Crystal & Symmetry & System & Method & Result \\
\hline
ScAuO2 & R-3m & at 10 GPa & PBE0 & computed direct band gap 3.094 eV \\
ZrSiTe (zirconium silicon telluride) & P4/nmm & under uniaxial strain of -1% in the [110] direction & PET-OMAD-S+D3(BJ) (machine-learned potential) & total energy per atom referenced to zero strain 1.162 meV atom⁻¹; uniaxial stress (tension positive) -1.793 GPa \\